Simulation summary

PBEsol gives monoclinic K2PbHfTe4 in P2/m a formation energy from the elements of -0.81 eV/atom.